1. GaAs, gallium-hydrogen pair (Ga_As–H_i), charge 0, spin 1/2, about Cs symmetry, nucleus: As with 4 Ga at 2.44 to 2.46 Å, 4.11 Å from the atom with the most spin, mean of 2 alike: hybrid DFT (HSE06) (remark: the isotropic part lacks core polarization; in a test radical the isotropic part was over 25% off the all-electron value) ⁷⁵As A-tensor principal value closest to zero 8.46 MHz, principal HFCC A(⁷⁵As), intermediate in magnitude 11.5 MHz, largest-magnitude principal value of the ⁷⁵As hyperfine tensor 54.5 MHz